r²SCAN predicts that an In atom (bonded to 5 O; to 6 O without the defect; 2.34 Å from the defect) at an O vacancy holding two H (charge +2; as one H on metal and a hydroxyl; the missing O was bonded to 4 In; nearest metals In at 2.1 Å, In at 2.2 Å, In at 2.3 Å, In at 2.3 Å and In at 3.4 Å) in non-crystalline In–Ga–Zn oxide with [In]:[Ga]:[Zn] = 10:1:1 (remark: not checked against measurements; a learned potential made the glass; without the cell's charged background, about 0.2 eV higher per unit of positive charge; with the core hole its sign may differ) has an initial-state In 1s binding energy relative to the average for indium in the defect-free film of 0.30 eV and a ΔEB(In 1s, initial state) with respect to the same site in the defect-free cell of 0.37 eV.
transition-state theory on optB88-vdW//r2SCAN+rVV10 gives the reaction Ru(tmm)(CO)3 → Ru(tmm)(CO)2* + CO* (Ru(tmm)(CO)3 = tricarbonyl(trimethylenemethane)ruthenium) at a full inhibitor layer of (dimethylamino)trimethylsilane (bound by SiMe3(NMe2) → SiC5H14N* + ½ H2; 1.8 per nm²) on clean (111) surface of platinum (10 Pa gas pressure, 1.67 nm² cell) (remark: not checked against measurements; from a constrained structure, not a true saddle; the inhibitors move aside, over an unknown barrier; the top may be a constrained point on the way into the layer; with estimated vibrations) an Arrhenius activation energy for reaction from the adsorbed state (250 °C) of 1.13 eV, a log10 of the rate constant from the adsorbed state in s⁻¹ at 250 °C of 1.2, a log10 kr (reverse reaction, kr in s⁻¹) at 250 °C of -8.8 and a log10 of the reactive sticking coefficient at 250 °C of -11.2.
ωB97M-V//ωB97X-D3(BJ) gives S⁻ production by DEA to gas-phase SeS2 with SeS as the neutral fragment (remark: not checked against measurements; spin-contaminated) a thermodynamic threshold energy at 0 K of 0.16 eV.
ωB97M-V/C-PCM//B3LYP-D4 gives the aqueous cleavage of the Si-H bond of SiHF2-H by HF2⁻ (3 further explicit waters, etchant at 1 mol/L, associative path) (remark: this method missed its lab check) an activation free energy at 25 °C (largest rise from the reactants or any earlier minimum) of 41.6 kJ mol⁻¹ and a log10(k_Eyring/s⁻¹) per bond at 25 °C with 1 mol/L etchant of 5.5.
r2SCAN+rVV10 predicts that a vacuum-separated HfO2 (001) slab containing 6 cation planes and constructed from the tetragonal structure (space group P42/nmc) (indexed with a = 3.6 Å, b = 3.6 Å, c = 5.2 Å, 2 × (O → NH) per 25 Å² on each surface) (remark: the same calculation in HSE06 missed its lab check; it may have no barrier to the lower form; sensitive to the arrangement of H; only metastable; the k-mesh can miss a band edge) has an ionization energy from the bulk VBM averaged over both surfaces of 6.45 eV.
HSE06-D3(BJ)//r2SCAN+rVV10 predicts that tricarbonyl(cycloheptatriene)molybdenum adsorbed on a full inhibitor layer of butylphosphonic acid (bound by BuPO3H2 + OH* → PC4H10O3* + H2O; 5.4 per nm²), less one molecule per cell, on amorphous Al2O3 surface with an OH density of 7.2 nm⁻² (1.11 nm² supercell) (remark: not checked against measurements; one patch of a glass that a learned potential made; the reference layer relaxed to a lower form; the slab has a lower form) has a molecular E_ads, negative for exothermic adsorption of -0.75 eV.
DD-RSH-CAM predicts that interstitial Ni in beta-Ga2O3 in C2/m (remark: a lower state may be missing; less sure for a partly filled d or f shell; the host's gap may be too wide; this method missed its lab check) has a (2+/+) thermodynamic transition level above the valence band edge of 4.89 eV and a (2+/+) thermodynamic transition level below the conduction band edge of 0.86 eV.
r2SCAN+rVV10 gives one Bi atom on free-standing graphene with a Stone-Wales defect (remark: this method missed its lab check) an Eb at the lowest-energy site, relative to the free atom (positive = bound) of 0.15 eV, an ETS − E_free atom for penetration through the sheet of 8.39 eV, an adsorption energy at the most stable site relative to bulk Bi, negative if more stable than the bulk of 2.40 eV, an energy of the penetration transition state referenced to bulk Bi of 10.94 eV, a relative energy of the deepest site (zero: adatom on pristine sheet) of 0.03 eV and an energy at the top of the pass-through path measured from the adatom state on the pristine monolayer of 8.57 eV.